Sn5Se4Te [I4/mmm, no. 139]
functional: LDA (VWN)
computed energy band gap: 0.0 eV
lab value: SnSe0.8Te0.2 (alloy, Pnma): optical gap = 0.6 eV (298 K, Te content approximately 20%, near solubility limit)

MgBeZn2Te4 [R3m]
functional: r²SCAN0
computed energy band gap: 3.6 eV

Zr3V2NbN6 [P3m1, no. 156]
functional: HSE06
computed energy band gap: 0.0 eV

Sc3GaAlN5 [R3m, no. 160]
functional: optB88-vdW
computed energy band gap: 2.4 eV